crystal & case & method & sheet deformation energy [eV] & net spin magnetic moment μ$_{s}$ [Bohr magnetons] \\
\hline
one Si atom on free-standing graphene with a six-carbon vacancy (one hexagon) functionalized with 6 F atoms, one per rim carbon & at the top of the permeation barrier & r²SCAN+rVV10 & 3.08 & 0.00 \\